Computed values

crystal & system & functional & remark & result \\
\hline
otherwise Cl-covered Si(001)-2×1 & reaction Ga(CH3)3(g) → Ga(CH3)2* + CH3* (dissociative adsorption) at the two atoms of one dimer (bare Si and bare Si), 2.36 nm² cell & r2SCAN+rVV10 & this method missed its lab check on barriers; no saddle was found; the barrier from the intact adsorbed state is unknown & forward energy barrier from the beginning of the minimum-energy path 0.00 eV \\
hydrogen-passivated Ge(100)-2×1 surface with one hydrogen atom on each dimer atom & etch step (*Ge)2(*GeH)GeCl + HCl(g) → (*Ge)(*GeH)GeCl2 + *GeH (HCl breaking the Ge-Ge back bond), cell area 1.28 nm² & HSE06-D3(BJ)//r2SCAN+rVV10 & r2SCAN+rVV10 missed its lab check on barriers & E_a (from the adsorbed state) 1.65 eV; relative TS energy (separated reactants = 0) 1.32 eV; backward barrier 1.12 eV; effective barrier (largest energy rise from an earlier to a later state along the pathway) 1.65 eV \\
a-SiO2 (4.1 F/nm²) & etch step (*O)2SiF2 + HF(g) + HF(g) → (*O)SiF3 + *OH + HF(g) (HF breaking the Si-O back bond, with a second HF as the proton's relay; once the site has reacted with 1 HF), cleavage of the 1.60 Å bond of the Si initially coordinated by F at 1.56 and 1.57 Å and O at 1.60 and 1.60 Å, cell area 1.45 nm² & rev-vdW-DF2//r2SCAN+rVV10 & r2SCAN+rVV10 missed its lab check on barriers; a higher saddle may lie on the way; one patch of a glass that a learned potential made; one site of one small amorphous model; the surface is metastable, as it has a lower form & E_a (from the adsorbed state) 0.80 eV; relative TS energy (separated reactants = 0) 0.01 eV; transition-state energy relative to the adsorbed products 1.02 eV \\